Computed values

Crystal; Symmetry; Method; Result; lab value
PaCl4; I41/amd; r2SCAN; "maximum local magnetic moment 0.92 μB; μ_0M 0.00 T; E(lowest non-FM order) − E(FM) -2 meV per magnetic atom"; -
monoclinic Na2Li3B5O10; P21/c; r2SCAN; volume per atom 10 Å³ per atom; -
δ-NH4Br; -; r2SCAN+rVV10; enthalpy of formation -0.6 eV atom⁻¹; NH4Br (solid, Pm-3m): formation enthalpy = -270.3 kJ/mol (298 K)
CoRu2Ga2Al; P4/mmm; r2SCAN; enthalpy of formation -0.4 eV atom⁻¹; -
tetragonal Mn2OTe; P4/mmm; r2SCAN; "maximum local magnetic moment 3.80 μB; μ_0M 0.00 T; E(lowest non-FM order) − E(FM) -286 meV per magnetic atom"; -
orthorhombic K2CuVS4; Fddd; r2SCAN+rVV10; "S release energy relative to solid S 1.23 eV per S atom; mass fraction released as S in the first step 9.4 %"; -
cubic Pb2MnTeO6; Fm-3m; a learned potential, harmonic, on a structure that the potential relaxed and DFT didn't; "MLIP-predicted lowest ω_opt(Γ) (< 0 if imaginary) -154 cm⁻¹; ω_max(Γ) (MLIP, no LO-TO splitting) 769 cm⁻¹; lowest phonon frequency at cell-doubling wavevectors from a machine-learning potential (negative if imaginary) -143 cm⁻¹; most negative phonon frequency (MLIP, 0 if no imaginary modes) -154 cm⁻¹; MLIP maximum phonon frequency 770 cm⁻¹; octahedral tilt mode frequency (machine-learned potential, negative if imaginary) -154 cm⁻¹"; -
orthorhombic NpPt2Ge2; Cmce; r2SCAN; "crystallographic density D_x 13.56 g/cc; decomposition energy ΔE_d (compound minus competing phases) 14 meV/atom; cohesion energy 5.55 eV atom⁻¹; DOS(E_F) 0.47 per eV per atom"; -